First-principles data

1. Ge3Si2C (11-20) (P3m1), t_film = 9.3 Å: PBEsol (remark: doubtful: the gap is so narrow that the bands may be crossed or inverted) calculated smallest direct gap 0.070 eV
2. Al2Ag2SSe3 (100) (C2), t_film = 5.4 Å: evGW0@r²SCAN calculated smallest direct gap 4.383 eV
3. AuBa2P (110) (Fm-3m), t_film = 16.5 Å: HSE06 calculated smallest direct gap 1.080 eV
4. InBaLiCl6 (11-20) (P312), t_film = 6.6 Å: r²SCAN+SOC calculated smallest direct gap 3.837 eV
5. Si2Se (Cmcm), sheet, 1 layer: HSEsol calculated smallest direct gap 0.662 eV
6. CdCN2 (11-20) (R-3m), t_film = 8.8 Å: PBEsol calculated smallest direct gap 2.251 eV
7. GaIn3PAs3 (010) (Cm), t_film = 4.2 Å: GW (G₀W₀@PBEsol) calculated smallest direct gap 2.933 eV
8. AlLuMgO4 (11-20) (R3m), t_film = 8.4 Å: HSE06 calculated smallest direct gap 4.834 eV
9. SnZrO4 (100) (I-4m2), t_film = 7.9 Å: r2SCAN calculated smallest direct gap 3.573 eV
10. Al2SiS (I-42d), (110) surface, 7.8 Å film: HISS calculated smallest direct gap 1.582 eV
11. RbKSb2S4 (C2), (100) surface, 15.2 Å film: AM05 calculated smallest direct gap 1.775 eV
12. BeZn4Se3Te2 (Imm2), (100) surface, 6.1 Å film: r2SCAN calculated smallest direct gap 2.117 eV